Computed values

When the Na_{Ga} defect in wurtzite gallium nitride (P63mc, hexagonal) (charge +1, spin 3/2, about C3v symmetry, nucleus: N with 3 Ga at 1.94 to 1.96 Å and 1 Na at 2.23 Å, with the most spin, mean of 3 alike) is calculated with DD-PBE0 on HSE06 geometries, the isotropic part of the nitrogen-14 hyperfine tensor is 7.26 MHz, the ¹⁴N dipolar HFCC A_dip (A∥ = A_iso + 2A_dip) is 11.1 MHz, the ¹⁴N nuclear quadrupole coupling constant is 3.54 MHz and the Voronoi atomic spin population ρ is 0.706 electrons.
When the C_{Si} defect in beta-silicon nitride (charge -1, spin 1/2, about C1 symmetry, nucleus: N with 2 Si at 1.62 to 1.63 Å, 2.43 Å from the atom with the most spin) is calculated with r2SCAN on HSE06 geometries (remark: this charge is never the stable one; in a test radical the isotropic part was over 25% off the all-electron value), the isotropic part of the nitrogen-14 hyperfine tensor is 22.1 MHz and the ¹⁴N dipolar HFCC A_dip (A∥ = A_iso + 2A_dip) is 1.76 MHz.
We ran DD-PBE0 on HSE06 geometries on the Cu_{Si} defect in Si2N2O (disilicon dinitride oxide) (Cmc21, orthorhombic) (charge 0, spin 3/2, about C1 symmetry, nucleus: N with 2 Si at 1.75 to 1.77 Å and 1 Cu at 1.89 Å, 1.89 Å from the atom with the most spin) and found that its isotropic part of the nitrogen-14 hyperfine tensor is 23.8 MHz, its ¹⁴N dipolar HFCC A_dip (A∥ = A_iso + 2A_dip) is 11.2 MHz, its ¹⁴N nuclear quadrupole coupling constant is 4.13 MHz and its Voronoi atomic spin population ρ is 0.928 electrons.
We ran DD-PBE0 on HSE06 geometries on N on O's site next to P on Si's site in α-quartz SiO2 (P3221) (charge +1, spin 1/2, about C1 symmetry, nucleus: N with 1 P at 1.62 Å and 1 Si at 1.75 Å, part of the defect and with the most spin) and found that its isotropic part of the nitrogen-14 hyperfine tensor is 31.0 MHz, its ¹⁴N dipolar HFCC A_dip (A∥ = A_iso + 2A_dip) is 40.9 MHz and its Voronoi atomic spin population ρ is 0.880 electrons.
We ran PBEsol on HSE06 geometries on As on N's site in wurtzite AlN (P63mc) (charge +3, spin 1/2, about C1 symmetry, nucleus: N with 4 Al at 1.83 to 1.92 Å, 3.19 Å from the atom with the most spin, mean of 2 alike) and found that its isotropic part of the nitrogen-14 hyperfine tensor is 6.77 MHz, its ¹⁴N dipolar HFCC A_dip (A∥ = A_iso + 2A_dip) is 4.18 MHz, its ¹⁴N nuclear quadrupole coupling constant is 0.35 MHz and its Voronoi atomic spin population ρ is 0.082 electrons.
When the N_{O} defect in HfZrO4 (HZO) (Pc, monoclinic) (polar orthorhombic phase, Hf and Zr in alternate (001) planes, charge 0, spin 1/2, on the O site with 2 Hf and 1 Zr at a mean 2.11 Å, about C1 symmetry, nucleus: N with 2 Hf at 2.10 to 2.18 Å and 1 Zr at 2.20 Å, part of the defect and with the most spin) is calculated with PBEsol on HSE06 geometries (remark: this charge is never the stable one), the isotropic part of the nitrogen-14 hyperfine tensor is 15.0 MHz, the ¹⁴N dipolar HFCC A_dip (A∥ = A_iso + 2A_dip) is 33.0 MHz, the ¹⁴N nuclear quadrupole coupling constant is 5.62 MHz and the Voronoi atomic spin population ρ is 0.755 electrons.
We ran PBEsol on HSE06 geometries on a nearest-neighbor F_{C}–N_{C} pair in 4H-silicon carbide (P63mc, hexagonal) (4H polytype, charge -1, spin 1/2, on the hexagonal site of C and the quasi-cubic site of C, about C1 symmetry, nucleus: N with 3 Si at 1.73 to 1.80 Å, part of the defect, 3.96 Å from the atom with the most spin) and found that its isotropic part of the nitrogen-14 hyperfine tensor is -0.07 MHz, its ¹⁴N dipolar HFCC A_dip (A∥ = A_iso + 2A_dip) is 0.10 MHz, its ¹⁴N nuclear quadrupole coupling constant is -2.84 MHz and its Voronoi atomic spin population ρ is 0.001 electrons.
When a nearest-neighbor Au_{Si}–N_{Si} pair in diamond cubic silicon (Fd-3m, cubic) (charge 0, spin 1, about C3v symmetry, nucleus: N with 3 Si at 1.85 Å, part of the defect, 2.97 Å from the atom with the most spin) is calculated with DD-PBE0 on HSE06 geometries (remark: the ground state is unsure), the isotropic part of the nitrogen-14 hyperfine tensor is 0.10 MHz, the ¹⁴N dipolar HFCC A_dip (A∥ = A_iso + 2A_dip) is -0.17 MHz, the ¹⁴N nuclear quadrupole coupling constant is -2.97 MHz and the Voronoi atomic spin population ρ is 0.014 electrons.